Within r²SCAN + SOC, valence-band holes in BaPbF6 (R-3, rhombohedral) (remark: The holes are so heavy that they may hop rather than move in bands, which the calculation assumes) is found to have a Seebeck coefficient at 900 K (doping 1e+18 per cm³) of 964 μV/K, a Seebeck coefficient at 900 K (doping 1e+19 per cm³) of 766 μV/K, a Seebeck coefficient at 900 K (doping 1e+20 per cm³) of 568 μV/K and a Seebeck coefficient at 900 K (doping 1e+21 per cm³) of 370 μV/K. Within HSE06 + SOC, n-type conduction in olivine-type LiMgAsO4 is found to have a Seebeck coefficient at 900 K (doping 1e+18 per cm³) of -548 μV/K, a Seebeck coefficient at 900 K (doping 1e+19 per cm³) of -351 μV/K and a Seebeck coefficient at 900 K (doping 1e+20 per cm³) of -168 μV/K. Within r²SCAN + SOC, holes in Sc3GaO6 (Cmc21) is found to have a Seebeck coefficient at 900 K (doping 1e+18 per cm³) of 789 μV/K, a Seebeck coefficient at 900 K (doping 1e+19 per cm³) of 591 μV/K, a Seebeck coefficient at 900 K (doping 1e+20 per cm³) of 395 μV/K and a Seebeck coefficient at 900 K (doping 1e+21 per cm³) of 214 μV/K. Within HSE06 + SOC, electrons in Cd5SeS4 (R3m) is found to have a Seebeck coefficient at 900 K (doping 1e+18 per cm³) of -408 μV/K, a Seebeck coefficient at 900 K (doping 1e+19 per cm³) of -218 μV/K and a Seebeck coefficient at 900 K (doping 1e+20 per cm³) of -76 μV/K. Within HSE06 + SOC, electrons in InAlO3 (R-3) is found to have a Seebeck coefficient at 900 K (doping 1e+18 per cm³) of -487 μV/K, a Seebeck coefficient at 900 K (doping 1e+19 per cm³) of -291 μV/K and a Seebeck coefficient at 900 K (doping 1e+20 per cm³) of -120 μV/K. N-type conduction in NZP-type SrZr4(PO4)6 was studied in r²SCAN + SOC (remark: The electrons are so heavy that they may hop rather than move in bands, which the calculation assumes), where its Seebeck coefficient at 900 K (doping 1e+18 per cm³) equals -806 μV/K, its Seebeck coefficient at 900 K (doping 1e+19 per cm³) equals -608 μV/K, its Seebeck coefficient at 900 K (doping 1e+20 per cm³) equals -410 μV/K and its Seebeck coefficient at 900 K (doping 1e+21 per cm³) equals -212 μV/K. Valence-band holes in SrB2S4 (P2_1/c, monoclinic) was studied in r²SCAN + SOC, where its Seebeck coefficient at 900 K (doping 1e+18 per cm³) equals 736 μV/K, its Seebeck coefficient at 900 K (doping 1e+19 per cm³) equals 538 μV/K, its Seebeck coefficient at 900 K (doping 1e+20 per cm³) equals 339 μV/K and its Seebeck coefficient at 900 K (doping 1e+21 per cm³) equals 139 μV/K. Within r²SCAN + SOC, n-type conduction in Bi(BF4)3 (P6_3/m, hexagonal) (remark: The electrons are so heavy that they may hop rather than move in bands, which the calculation assumes) is found to have a Seebeck coefficient at 900 K (doping 1e+18 per cm³) of -789 μV/K, a Seebeck coefficient at 900 K (doping 1e+19 per cm³) of -590 μV/K, a Seebeck coefficient at 900 K (doping 1e+20 per cm³) of -391 μV/K and a Seebeck coefficient at 900 K (doping 1e+21 per cm³) of -184 μV/K. N-type conduction in Ba2Bi2O5 (P4/mmm, tetragonal) was studied in r²SCAN + SOC (remark: The undoped crystal's own electrons and holes change the coefficient by 10 μV/K or more up to 10²⁰ per cm³ at 300 K, up to 10²⁰ at 600 K and up to 10²¹ at 900 K, and the second set's often at heavier doping and lower temperature too. Those values hang on the overlap, and on giving electrons and holes the same relaxation time. r2SCAN can close a real gap. HSE06 gives these bands no gap), where its Seebeck coefficient at 900 K (doping 1e+18 per cm³) equals -33 μV/K, its Seebeck coefficient at 900 K (doping 1e+19 per cm³) equals -34 μV/K, its Seebeck coefficient at 900 K (doping 1e+20 per cm³) equals -38 μV/K and its Seebeck coefficient at 900 K (doping 1e+21 per cm³) equals -46 μV/K. Within HSE06 + SOC, valence-band holes in CsNa3Li12Ge4O16 (I4/m, tetragonal) is found to have a Seebeck coefficient at 900 K (doping 1e+18 per cm³) of 808 μV/K, a Seebeck coefficient at 900 K (doping 1e+19 per cm³) of 610 μV/K, a Seebeck coefficient at 900 K (doping 1e+20 per cm³) of 412 μV/K and a Seebeck coefficient at 900 K (doping 1e+21 per cm³) of 217 μV/K. Within HSE06 + SOC, n-type conduction in Bi3Mg2Sb3O14 (R-3m, rhombohedral) is found to have a Seebeck coefficient at 900 K (doping 1e+18 per cm³) of -675 μV/K, a Seebeck coefficient at 900 K (doping 1e+19 per cm³) of -477 μV/K, a Seebeck coefficient at 900 K (doping 1e+20 per cm³) of -286 μV/K and a Seebeck coefficient at 900 K (doping 1e+21 per cm³) of -122 μV/K. Within HSE06 + SOC, valence-band holes in AgCu2PSe4 (I-42m, tetragonal) is found to have a Seebeck coefficient at 900 K (doping 1e+18 per cm³) of 716 μV/K, a Seebeck coefficient at 900 K (doping 1e+19 per cm³) of 520 μV/K, a Seebeck coefficient at 900 K (doping 1e+20 per cm³) of 331 μV/K and a Seebeck coefficient at 900 K (doping 1e+21 per cm³) of 167 μV/K. Within HSE06 + SOC, n-type conduction in TeO2 (P-1, triclinic) is found to have a Seebeck coefficient at 900 K (doping 1e+18 per cm³) of -723 μV/K, a Seebeck coefficient at 900 K (doping 1e+19 per cm³) of -525 μV/K, a Seebeck coefficient at 900 K (doping 1e+20 per cm³) of -329 μV/K and a Seebeck coefficient at 900 K (doping 1e+21 per cm³) of -146 μV/K. Electrons in CaNb2O4 (Pbcm) was studied in HSE06 + SOC, where its Seebeck coefficient at 900 K (doping 1e+18 per cm³) equals -757 μV/K, its Seebeck coefficient at 900 K (doping 1e+19 per cm³) equals -559 μV/K, its Seebeck coefficient at 900 K (doping 1e+20 per cm³) equals -362 μV/K and its Seebeck coefficient at 900 K (doping 1e+21 per cm³) equals -172 μV/K. Valence-band holes in CaGa2S4 (Cccm, orthorhombic) was studied in HSE06 + SOC, where its Seebeck coefficient at 900 K (doping 1e+18 per cm³) equals 731 μV/K, its Seebeck coefficient at 900 K (doping 1e+19 per cm³) equals 533 μV/K, its Seebeck coefficient at 900 K (doping 1e+20 per cm³) equals 336 μV/K and its Seebeck coefficient at 900 K (doping 1e+21 per cm³) equals 149 μV/K. Valence-band holes in Ba3LaIrO6 (R-3c, rhombohedral) was studied in HSE06 + SOC (remark: The holes are so heavy that they may hop rather than move in bands, which the calculation assumes), where its Seebeck coefficient at 900 K (doping 1e+18 per cm³) equals 788 μV/K, its Seebeck coefficient at 900 K (doping 1e+19 per cm³) equals 589 μV/K, its Seebeck coefficient at 900 K (doping 1e+20 per cm³) equals 390 μV/K and its Seebeck coefficient at 900 K (doping 1e+21 per cm³) equals 186 μV/K. Within HSE06 + SOC, electrons in AgNbTeO6 (P-31c) is found to have a Seebeck coefficient at 900 K (doping 1e+18 per cm³) of -658 μV/K, a Seebeck coefficient at 900 K (doping 1e+19 per cm³) of -459 μV/K, a Seebeck coefficient at 900 K (doping 1e+20 per cm³) of -264 μV/K and a Seebeck coefficient at 900 K (doping 1e+21 per cm³) of -83 μV/K. Valence-band holes in Pb4Zr3TiO12 (Cm, monoclinic) was studied in r²SCAN + SOC, where its Seebeck coefficient at 900 K (doping 1e+18 per cm³) equals 731 μV/K, its Seebeck coefficient at 900 K (doping 1e+19 per cm³) equals 533 μV/K, its Seebeck coefficient at 900 K (doping 1e+20 per cm³) equals 337 μV/K and its Seebeck coefficient at 900 K (doping 1e+21 per cm³) equals 156 μV/K. Within r²SCAN + SOC, n-type conduction in Sc3PbB (Pm-3m, cubic) (remark: The undoped crystal's own electrons and holes change the coefficient by 10 μV/K or more up to 10²¹ per cm³ at 300 K, up to 10²¹ at 600 K and up to 10²¹ at 900 K, and the second set's often at heavier doping and lower temperature too. Those values, of which some even have their sign reversed, hang on the overlap, and on giving electrons and holes the same relaxation time. r2SCAN can close a real gap. HSE06 gives these bands no gap) is found to have a Seebeck coefficient at 900 K (doping 1e+18 per cm³) of 36 μV/K, a Seebeck coefficient at 900 K (doping 1e+19 per cm³) of 36 μV/K, a Seebeck coefficient at 900 K (doping 1e+20 per cm³) of 32 μV/K and a Seebeck coefficient at 900 K (doping 1e+21 per cm³) of -19 μV/K. Within r²SCAN + SOC, n-type conduction in Li4RhH5 (I4/mmm, tetragonal) (remark: The undoped crystal's own electrons and holes change the coefficient by 10 μV/K or more up to 10²¹ per cm³ at 300 K, up to 10²¹ at 600 K and up to 10²¹ at 900 K, and the second set's often at heavier doping and lower temperature too. Those values hang on the overlap, and on giving electrons and holes the same relaxation time. r2SCAN can close a real gap) is found to have a Seebeck coefficient at 900 K (doping 1e+18 per cm³) of -2 μV/K, a Seebeck coefficient at 900 K (doping 1e+19 per cm³) of -2 μV/K, a Seebeck coefficient at 900 K (doping 1e+20 per cm³) of -2 μV/K and a Seebeck coefficient at 900 K (doping 1e+21 per cm³) of -1 μV/K. Valence-band holes in Ca2ZnAsN (P2_1/m, monoclinic) was studied in r²SCAN + SOC (remark: The undoped crystal's own electrons and holes change the coefficient by 10 μV/K or more up to 10¹⁸ per cm³ at 900 K, and the second set's often at heavier doping and lower temperature too. Those values hang on the gap, and on giving electrons and holes the same relaxation time. r2SCAN usually makes a gap too narrow. HSE06 gives these bands a gap of 1.45 eV), where its Seebeck coefficient at 900 K (doping 1e+18 per cm³) equals 541 μV/K, its Seebeck coefficient at 900 K (doping 1e+19 per cm³) equals 380 μV/K, its Seebeck coefficient at 900 K (doping 1e+20 per cm³) equals 197 μV/K and its Seebeck coefficient at 900 K (doping 1e+21 per cm³) equals 61 μV/K. Valence-band holes in Ca2Nb2O7 (Cmc2_1, orthorhombic) was studied in r²SCAN + SOC, where its Seebeck coefficient at 900 K (doping 1e+18 per cm³) equals 797 μV/K, its Seebeck coefficient at 900 K (doping 1e+19 per cm³) equals 599 μV/K, its Seebeck coefficient at 900 K (doping 1e+20 per cm³) equals 401 μV/K and its Seebeck coefficient at 900 K (doping 1e+21 per cm³) equals 208 μV/K. Valence-band holes in SrMg2P2 (P-3m1, trigonal) was studied in HSE06 + SOC, where its Seebeck coefficient at 900 K (doping 1e+18 per cm³) equals 711 μV/K, its Seebeck coefficient at 900 K (doping 1e+19 per cm³) equals 513 μV/K, its Seebeck coefficient at 900 K (doping 1e+20 per cm³) equals 318 μV/K and its Seebeck coefficient at 900 K (doping 1e+21 per cm³) equals 141 μV/K. Within HSE06, valence-band holes in scheelite-type NdAsO4 is found to have a Seebeck coefficient at 900 K (doping 1e+18 per cm³) of 888 μV/K, a Seebeck coefficient at 900 K (doping 1e+19 per cm³) of 690 μV/K, a Seebeck coefficient at 900 K (doping 1e+20 per cm³) of 492 μV/K and a Seebeck coefficient at 900 K (doping 1e+21 per cm³) of 295 μV/K.